compound	theory	remark	result
Al(CH2CHCH2)(C2H5)(a) → Al(CH2CHCH2)(a) + C2H5(a) at the Al-terminated Ni2Al3(10-11) surface	rev-vdW-DF2	the saddle has no imaginary mode on a rigid slab; the barrier may be too low, as DFT didn't follow the whole path	r(Al···C) of the scissile bond in the transition structure 2.67 Å; q_ads(TS), net Bader charge -0.70 e; ZPE(TS) − ZPE(reactant state) -0.01 eV
reaction Al(EtCp)(CH3)2* → Al(CH3)2* + (EtCp)* on Al/Ru-terminated RuAl(110)	rev-vdW-DF2	further bonds break past the saddle	r(Al···C) of the scissile bond in the transition structure 2.75 Å; ν‡ (magnitude of the imaginary frequency, fixed slab) 124 cm^-1; q_ads(TS), net Bader charge -0.11 e; ZPE(TS) − ZPE(reactant state) 0.00 eV